Calculated properties

Within r2SCAN+U, O3-NaTiO2 is found to have a total magnetic moment per atom of 0.00 μB per atom. Within r²SCAN, HfZrCO (space group R3m) is found to have a computed bandgap of 0.00 eV. Within HSE06, with r2SCAN's spin-orbit correction, Ba3B2N4 (space group P212121) is found to have a computed band gap energy E_g of the photodiode material of 3.56 eV. Ca3MgTe4 (space group R-3m) was studied in r²SCAN, where its elastic shear modulus equals 26 GPa and its Young's modulus equals 65 GPa. The (310) surface plane of RbLaSe4 (space group P4/nbm) was studied in r²SCAN, where its γ_surf equals 0.46 J/m^2. RbGeB3O7 (space group Pna21) was studied in r²SCAN, where its bulk modulus K equals 34 GPa. Within Boltzmann equation in r2SCAN+rVV10, Zn2Sn2Sb3P (space group C2) is found to have a ratio of coherence conductivity κ_c to total lattice thermal conductivity κ_L at 300 K (BTE with the r2SCAN functional) of 1.00 %, a ratio of the largest to the smallest principal lattice thermal conductivity at 300 K in r2SCAN with van der Waals interactions of 1.07, a κ_lat along the lowest-conductivity axis (T = 300 K, r2SCAN+rVV10) of 10.22 W/(m K), a mean relative phonon linewidth at 300 K (dispersion-corrected r2SCAN) of 0.8 % and a direction-averaged lattice contribution to the thermal conductivity at 300 K from Boltzmann transport theory at the r2SCAN level of 10.56 W/(m K). Within r²SCAN, Hf2ZrC3 (space group P-3m1) is found to have a cell volume per atom of 12.7 Å³/atom. Within r2SCAN with independent particles and HSE06's gap, La2Sn2O7 (space group P21/c) (gap: HSE06, wavelength: 589, thickness: 500) is found to have a variation of the optical absorption onset with polarisation of 0.56 eV, a linear absorption coefficient at a wavelength of 589 nm of 0.00 per μm, a maximum theoretical power conversion efficiency (PCE) of a solar absorber layer 500 nm thick of 0.4 %, an ion-clamped dielectric constant within the independent-particle approximation (IPA) of 3.82 and an Abbe number V_d of 31.4. Ga4SnSb2Se (space group I-42m) was studied in AMSET without the carriers' screening of phonons (r2SCAN's bands fitted to HSE06's, with spin-orbit coupling), where its inverse electron lifetime due to polar phonons in the impurity-free crystal at 600 K equals 13.2 per ps. kesterite Ag2ZnSnTe4 (temperature: 900, bands: hse06) was studied in Boltzmann transport with scattering in proportion to the density of states (r2SCAN's bands fitted to HSE06's, with spin-orbit coupling), where its Seebeck coefficient α (no doping, 900 K, 1/τ ∝ DOS) equals -351 uV/K. Sr2CuCoN2 (space group Pmmm) was studied in Meep, on r2SCAN, where its photomask dense-line image contrast equals 99.4 % and its two-pitch best-focus delta of the mask equals 6.4 nm. The (210) surface plane of Ni3As2 (space group P-4m2) (NM calculation) was studied in r²SCAN, where its γ_surf equals 0.57 J/m^2. chalcopyrite CdGeP2 (space group I-42d) was studied in HSE, where its total magnetic moment per atom equals 0.00 μB per atom. Within r²SCAN, TiAg3 (space group P4/nmm) is found to have a computed bandgap of 0.00 eV. Within r²SCAN, LuFe2Si2 (space group I4/mmm) is found to have an enthalpy of formation of -0.56 eV per atom.